First-principles data

formula; symmetry; system; experiment; functional; remark; ionisation energy [eV]
KTlCl2; P-3m1; (10-10) slab, 15.0 Å thick film; -; LDA; -; 6.33
AlGa5Se5S; -; two-dimensional crystal; -; PW91; doubtful; 5.92
GeTe (germanium telluride); Pnma; (100) slab, 6.0 Å thick film; -; PBE; -; 4.20
ZrNCl (zirconium nitride chloride); R-3m; two-dimensional crystal, 1 layer thick; -; r2SCAN; -; 6.94
InGaZnO4; R3m; (11-20) surface, 6.6 Å film; -; LDA; -; 6.60
AuCrO2; R-3m; (11-20) slab, 6.1 Å thick film; -; vdW-DF-C09; -; 4.43
Mg2SSe; P3m1; (11-20) slab, 4.1 Å thick film; -; HSE06; -; 6.81
GeSiO4; C2221; (110) slab, 15.2 Å thick film; -; PBEsol; -; 8.28
ZnO (zinc oxide); -; (110) thin film, thickness ≈ 10 Å, Mg substituted for the outermost Zn; -; PBE; -; 5.21
Bi2InSbTe6; Pm; two-dimensional crystal, 1 layer thick; -; PBE+D3(BJ); doubtful; 5.25
Hf2Se3S; -; sheet; -; HSEsol; -; 6.16
CdCl2 (cadmium chloride); R-3m; two-dimensional crystal, 1 layer thick; -; LDA; -; 8.10
Ga2AlP2As; Cm; (010) slab, 7.8 Å thick film; -; PBE; -; 5.34
SiGe; Imm2; (100) slab, H-terminated 5.9 Å slab; -; PBE; -; 4.71
SiSn; R-3m; (11-20) surface, 8.5 Å film, hydrogen-capped; -; PBE; -; 4.54
SnGeSi; C2/m; (110) slab, H-terminated 7.9 Å slab; -; HSE06; -; 5.33
ferroelectric lithium niobate; -; (11-20) slab, 5.2 Å thick film; -; PBE; -; 6.34
NaSbO2 (sodium antimonite); C2/c; (001) slab, 10.9 Å thick film; -; vdW-DF-cx; -; 4.69
Al4Te2SeS; -; As replacing S in a sheet, 1-in-4 replacement; -; HSE06; doubtful; 5.55
Ga2Al3P2As3; Cm; (010) slab, 5.9 Å thick film; -; HSE06@PBE; -; 5.79
Bi2InSbTe3Se3; -; neutral antisite Se on the Te sublattice (next to 1 Bi and 2 In) in a sheet, periodic cell with 20 atoms; -; PBE; doubtful; 5.44
cubic cadmium selenide; F-43m; (110) slab, 8.8 Å thick film; CdSe (phase not stated): ionisation energy = 6.62 eV (single crystal, (110) face, 1x1 surface); LDA; -; 5.90
InI (indium(I) iodide); Cmcm; (001) slab, 11.7 Å thick film; -; HSE06; -; 5.40
GeBi2S2Te2; R3m; two-dimensional crystal, 1 layer thick; -; LDA; doubtful; 5.55